r2SCAN with HSE06 band edges run on Sr5Si3 on Si(001), with segregated Er (remark: this method failed its lab check; 4f levels left out) finished: electron barrier height = 0.23 eV, hole barrier height = 0.89 eV